| compound | symmetry | system | theory | result |
|---|---|---|---|---|
| Li3TaO4 (lithium orthotantalate) | C2/m | (010) surface plane, 7.6 Å thick film | hybrid DFT (HSE06) | mean distance to the nearest neighbour 1.905 Å; distance between the film's outermost nuclei 7.528 Å; shortest distance between two atoms 1.786 Å |
| WVO4 | I41md | (110) surface, 9.4 Å film | DFT (r2SCAN) | mean distance to the nearest neighbour 1.886 Å; distance between the film's outermost nuclei 9.598 Å; shortest distance between two atoms 1.807 Å |
| Ta5Sn(010) surface | Cmmm | 6.8 Å thick film | DFT (r2SCAN) | mean distance to the nearest neighbour 2.846 Å; distance between the film's outermost nuclei 4.619 Å; shortest distance between two atoms 2.798 Å |
| MgScHf | - | thin film exposing the (100) face, approx. thickness 8 Å, Ag instead of the outermost Mg | DFT (PBEsol) | mean distance to the nearest neighbour 2.896 Å; height between the outermost atoms 6.331 Å; distance from a replaced site to the nearest atom of the rest of the film 2.798 Å |